Computed values

Compound, Symmetry, System, Theory, Result
RhTa₉O₂₄, #1, -, r2SCAN, electronic permittivity by r2SCAN 5.59
Be₂Si₉S₂₀, #121, -, HSE06, volume 24 Å³/atom
YHf₃N₅, #63, -, HSE06, calculated least direct gap 1.50 eV
ordered K₀.₅Na₀.₅TaO₃, #225, -, DD-RSH-CAM with spin-orbit coupling, calculated band gap 4.6 eV
β-Be(OH)₂, -, -, HSE06, calculated band gap 7.2 eV
La₃ThO₅N, #164, -, HSE06, energy of formation -3.2 eV/atom
Sc3AlB, Pm-3m, (221) surface, r2SCAN, surface energy 1.6 J/m2
Ge₄S₅, #71, -, r²SCAN+rVV10, net moment 0.0 μB/atom